Formula, Space group, System, Theory, Remark, Result
MgBeSi2P4, I-4, -, optB86b-vdW, -, hole mass (harmonic mean over directions) 0.389 m_e
GaAlNP, Pmc21, -, r2SCAN+D3(BJ)-ATM, -, hole mass (harmonic mean over directions) 0.472 m_e
Ir2Sb2TeS, #4, -, PBEsol, -, hole mass (harmonic mean over directions) 0.327 m_e; energy of mixing from IrSbTe and IrSbS in the P213 structure 67.92 meV/atom
MnGeCl4, #12, -, MS0, -, hole mass (harmonic mean over directions) 1.540 m_e; largest spin moment on one atom 4.553 μB
Cs2K2HgSb2, #166, -, TM, -, hole mass (harmonic mean over directions) 1.273 m_e
Sc4GaN5, #71, -, SCAN+rVV10, -, hole mass (harmonic mean over directions) 0.421 m_e
PbCdSn2SeS3, #8, -, PBEsol, doubtful: the gap is so narrow that the bands may be inverted, hole mass (harmonic mean over directions) 0.202 m_e
RbZnI3, #12, -, LDA, doubtful, hole mass (harmonic mean over directions) 1.097 m_e
ScCuSnS3, Cmc21, -, r2SCAN+SOC, -, hole mass (harmonic mean over directions) 1.219 m_e
ScSbSe2Te, #8, "sheet, 1L nanosheet", r2SCAN+D3(BJ), -, hole mass (harmonic mean over directions) 0.476 m_e
AgNCO, #11, -, vdW-DF-C09, -, hole mass (harmonic mean over directions) 1.610 m_e
ScOI, #12, "sheet, 1L nanosheet", LDA, -, hole mass (harmonic mean over directions) 0.467 m_e
KIrS2, #164, -, MS-PBEl, -, hole mass (harmonic mean over directions) 0.952 m_e
TeP2O6Cl2, #147, -, r2SCAN+D3(BJ), doubtful: two programs disagree under rev-vdW-DF2, hole mass (harmonic mean over directions) 3.555 m_e
Pb4GeSe5, I4, -, SOGGA, -, hole mass (harmonic mean over directions) 0.412 m_e
Ca2ZnO3, #36, -, PBEsol, doubtful, hole mass (harmonic mean over directions) 2.010 m_e